Calculated properties

Crystal & Symmetry & Functional & Largest thickness-shear coupling k² [%] & max. e31,f (clamped film) [C/m2] & Energy-harvesting figure of merit FOM_max [GPa] \\
\hline
KAl2(PO4)2F·4H2O & Pba2 & r2SCAN+rVV10 and r2SCAN & 18.7 & 0.48 & 3.8 \\